Calculated properties

CdTe (cadmium(II) telluride), (110) face, d$_{slab}$ = 11.5 Å; r2SCAN; conduction band minimum below the vacuum level: 3.69 eV; vs experiment: CdTe (cubic, F-43m): electron affinity 4.28 eV
ordered Ta$_{0.5}$Nb$_{0.5}$As in #44, (010) face, d$_{slab}$ = 3.4 Å; HSE06; ionization energy: 5.14 eV
Bi$_2$Sb$_4$Te$_9$ in #12; PET-OMat-S+D3(BJ) (machine-learned potential); bulk modulus: 34 GPa
HfTi$_2$VO$_8$ in #2; SevenNet-l3i5 (machine-learned potential); polycrystalline shear wave velocity: 4.026 km/s; Debye temperature derived from elastic moduli: 601.3 K
SnSi$_2$Ge$_3$ in #156; PET-OMAD-S (machine-learned potential); formation energy: 0.07 eV atom⁻¹
KCaCO$_3$F in #187, (11-20) face, d$_{slab}$ = 12.9 Å; PBE; ionization energy: 5.72 eV
CuPt-ordered InAlP2 in R3m, neutral In vacancy, 28-atom cell; PBE; mean outward NN displacement Δr around the defect: -0.242 Å; largest displacement of a host atom: 0.386 Å
NiAg, (110) film, with a thickness of about 8 Å; WC; average DOS within approximately ±0.2 eV of the Fermi level: 1.416 states/eV per atom; spin polarization near E$_F$: -71.85 %; max. atomic spin moment m$_s$: 0.477 μB
Ga$_3$AlP$_2$As$_2$ in #8, (010) face, d$_{slab}$ = 3.9 Å; HSE06@PBE; conduction band minimum below the vacuum level: 3.45 eV
Sc2Ge2Te5 in P-3m1, Br substituting for Te (next to 6 Ge), 1 in 20; LDA (remark: doubtful: it includes the strain energy of another functional's geometry); energy of substitution: 0.15 eV
zinc blende tin monocarbide in #216, (110) face, 9.0 Å film with H-terminated surfaces; HSE06@PBE; ionization energy: 4.97 eV
Au (gold), (001) face, d$_{slab}$ = 10.2 Å; RPBE (remark: doubtful: it includes the strain energy of another functional's geometry); specific surface energy: 0.55 J/m2; vs experiment: Au (Fm-3m): mean surface energy 1.35 J/m²
Nb3CN2 in P-6m2, neutral N-on-C antisite, 24-atom cell; WC; average DOS within approximately ±0.4 eV of the Fermi level: 0.342 states/eV per atom
HfCo$_2$ in #227, Ni at the Co position, site fraction 1/16; RPBE; average DOS within approximately ±0.4 eV of the Fermi level: 1.209 states/eV per atom; spin polarization near E$_F$: -26.97 %; max. atomic spin moment m$_s$: 0.591 μB
SrCu$_2$Sb$_2$ in #129, (100) face, d$_{slab}$ = 4.5 Å; r2SCAN; average nearest-neighbor distance: 2.674 Å; height difference between the highest and lowest nuclei in the film: 2.955 Å; shortest interatomic contact: 2.550 Å
MoSi2-type Ti2Zn in I4/mmm; PBE; average DOS within approximately ±0.4 eV of the Fermi level: 0.919 states/eV per atom